{"compound": "pyrochlore Y₂Mn₂O₇", "system": "neutral Mn vacancy, 44-site supercell", "method": "DFT-PBEsol", "total spin magnetic moment of the cell [μ_B]": 17, "largest single-site spin moment (m_max) [μ_B]": 2.369}
{"compound": "TiSiC₂", "space_group": "P3m1, no. 156", "system": "P incorporated on the C sublattice (site 2 of 6), 1 of 18 replaced", "method": "DFT-PBE", "remark": "doubtful", "total spin magnetic moment of the cell [μ_B]": 0.007, "largest single-site spin moment (m_max) [μ_B]": 0.001}
{"compound": "MgZnSiO₄", "space_group": "Imma, no. 74", "system": "neutral Si vacancy, 28-site supercell", "method": "optB88-vdW", "remark": "doubtful: the run may have ended in a false, metastable or unconverged electronic or spin state", "total spin magnetic moment of the cell [μ_B]": 1.958, "largest single-site spin moment (m_max) [μ_B]": 0.357}
{"compound": "LiMgVO4", "space_group": "Cmcm", "system": "neutral Li vacancy, 28-atom cell", "method": "DFT-PBE", "remark": "doubtful: the moment doesn't fit the electron count, so bands are partly filled on this k-mesh", "total spin magnetic moment of the cell [μ_B]": 0.813, "largest single-site spin moment (m_max) [μ_B]": 0.113}
{"compound": "Na₃OCl", "space_group": "Pm3̄m, no. 221", "system": "Pb incorporated on the Na sublattice, 1 of 24 replaced", "method": "DFT-r2SCAN", "total spin magnetic moment of the cell [μ_B]": 1, "largest single-site spin moment (m_max) [μ_B]": 0.285}
{"compound": "In₃Ga₃Al₂N₈", "space_group": "Cm, no. 8", "system": "neutral Ga vacancy (site 2 of 3), 32-site supercell", "method": "r2SCAN+D3(BJ)-ATM", "total spin magnetic moment of the cell [μ_B]": 3, "largest single-site spin moment (m_max) [μ_B]": 0.564}
{"compound": "Si₂CN₄", "space_group": "Aea2, no. 41", "system": "neutral interstitial H, 28-site supercell", "method": "DFT-PBE", "total spin magnetic moment of the cell [μ_B]": 1, "largest single-site spin moment (m_max) [μ_B]": 0.288}
{"compound": "Sr₃Sc₂Cu₂O₅S₂", "space_group": "I4/mmm, no. 139", "system": "As incorporated on the S sublattice, 1 of 4 replaced", "method": "TPSS", "remark": "doubtful", "total spin magnetic moment of the cell [μ_B]": 0.146, "largest single-site spin moment (m_max) [μ_B]": 0.021}
{"compound": "beta-quartz-type BeF₂", "system": "Au incorporated on the Be sublattice, 1 of 9 replaced", "method": "DFT-PBEsol", "total spin magnetic moment of the cell [μ_B]": 1, "largest single-site spin moment (m_max) [μ_B]": 0.545}
{"compound": "ordered GaSe₀.₅S₀.₅", "system": "neutral Ga vacancy (next to 1 Ga, 2 S and 1 Se) in a sheet, 36-site supercell", "method": "PBE+D3", "total spin magnetic moment of the cell [μ_B]": 0.985, "largest single-site spin moment (m_max) [μ_B]": 0.238}
{"compound": "cubic double perovskite Ba₂MgWO₆", "system": "Cu incorporated on the Mg sublattice, 1 of 4 replaced", "method": "DFT-PBEsol", "total spin magnetic moment of the cell [μ_B]": 0.999, "largest single-site spin moment (m_max) [μ_B]": 0.606}
{"compound": "In₂Ga₅As₇", "space_group": "P1, no. 1", "system": "neutral As on the Ga site (site 3 of 5), 28-site supercell", "method": "DFT-PBE", "remark": "doubtful", "total spin magnetic moment of the cell [μ_B]": 0.082}
{"compound": "ordered Sc₀.₅In₀.₅N", "space_group": "P4/mmm, no. 123", "system": "C incorporated on the N sublattice (next to 2 In and 4 Sc), 1 of 16 replaced", "method": "DFT (LDA)", "remark": "doubtful", "total spin magnetic moment of the cell [μ_B]": 0.000, "largest single-site spin moment (m_max) [μ_B]": 0.000}
{"compound": "InGaAl₂N₄", "space_group": "Pm, no. 6", "system": "neutral Al vacancy (site 2 of 2), 32-site supercell", "method": "DFT-r2SCAN", "total spin magnetic moment of the cell [μ_B]": 3, "largest single-site spin moment (m_max) [μ_B]": 0.485}
{"compound": "LiCl", "space_group": "R3̄m, no. 166", "system": "neutral interstitial Cu, biaxially strained by +1% in the (111) plane, cell of 32 atoms", "method": "DFT-PBE", "total spin magnetic moment of the cell [μ_B]": 1, "largest single-site spin moment (m_max) [μ_B]": 0.623}
{"compound": "ordered Sc₀.₇₅Al₀.₂₅N", "space_group": "C2/m, no. 12", "system": "neutral Al vacancy, 32-site supercell", "method": "DFT-r2SCAN", "remark": "doubtful: the moment doesn't fit the electron count, so bands are partly filled on this k-mesh", "total spin magnetic moment of the cell [μ_B]": 1.813, "largest single-site spin moment (m_max) [μ_B]": 0.195}
{"compound": "rock-salt RbBr", "space_group": "Fm-3m", "system": "neutral Br vacancy, 32-atom cell", "method": "r2SCANh", "remark": "doubtful", "total spin magnetic moment of the cell [μ_B]": 1}
{"compound": "ordered Hf₀.₅Zr₀.₅O₂", "space_group": "Pmn2₁, no. 31", "system": "Sc incorporated on the Zr sublattice, 1 of 4 replaced", "method": "mBJ", "total spin magnetic moment of the cell [μ_B]": 1, "largest single-site spin moment (m_max) [μ_B]": 0.216}
{"compound": "B1 CaS", "system": "P incorporated on the S sublattice, 6.25% P-doped", "method": "DFT-PBEsol", "total spin magnetic moment of the cell [μ_B]": 1, "largest single-site spin moment (m_max) [μ_B]": 0.412}
{"compound": "CuAlSi₂O₆", "space_group": "C2/c, no. 15", "system": "Ge incorporated on the Al sublattice, 1 of 4 replaced", "method": "AM05", "total spin magnetic moment of the cell [μ_B]": 1, "largest single-site spin moment (m_max) [μ_B]": 0.383}
{"compound": "RbC₂N₃", "space_group": "Pbcm, no. 57", "system": "neutral interstitial N, 24-site supercell", "method": "DFT-PBE", "total spin magnetic moment of the cell [μ_B]": 1, "largest single-site spin moment (m_max) [μ_B]": 0.297}
{"compound": "tetragonal YPO₄", "system": "F incorporated on the O sublattice, 1 of 24 replaced", "method": "DFT (LDA)", "total spin magnetic moment of the cell [μ_B]": 1, "largest single-site spin moment (m_max) [μ_B]": 0.502}
{"compound": "KNaMg₂F₆", "space_group": "P4/mmm, no. 123", "system": "O incorporated on the F sublattice (2-fold site), 8.33% O-doped", "method": "DFT (LDA)", "total spin magnetic moment of the cell [μ_B]": 1, "largest single-site spin moment (m_max) [μ_B]": 0.682}
{"compound": "half-Heusler ScNiSb", "space_group": "F-43m", "system": "neutral Sc-on-Ni antisite, 24-atom cell", "method": "DFT-r2SCAN", "remark": "doubtful", "total spin magnetic moment of the cell [μ_B]": 0.407, "largest single-site spin moment (m_max) [μ_B]": 0.071}